Cs2GeH6 in Fm-3m
functional: DFT (PBEsol)
effective mass of electrons: 0.41 mₑ